DFT results

PBEsol ΔSCF on r2SCAN+rVV10 geometries predicts that a surface Ti atom (bonded to 2 F and 4 O, and to O of the adsorbate; 1.5 Å below the adsorbate-free surface's top heavy atom) beside intact adsorbed HCOOH on fluorinated (101) surface of anatase TiO2 carrying 5.2 terminal (singly bonded) and 5.2 bridging F per nm² (adsorbate coverage of 0.86 per nm²) (remark: its lab check passed, but had no case like this; less sure for a transition metal in a compound) has a titanium 2p3/2 core-electron binding energy shift (ΔCEBE) from the same level in the substrate of 0.73 eV.
PBEsol ΔSCF on r2SCAN+rVV10 geometries gives a surface Ti atom (bonded to 5 N, and to Cl of the adsorbate; level with the adsorbate-free surface's top heavy atom; one of 5 alike) beside the adsorbed product of the step WCl5 → WCl4* + Cl* on clean (100) surface of TiN (adsorbate coverage of 0.86 per nm²) (remark: its lab check passed, but had no case like this; may be in another magnetic state; the product may have lower forms) a titanium 2p3/2 core-electron binding energy shift (ΔCEBE) from the same level in the substrate of 0.18 eV.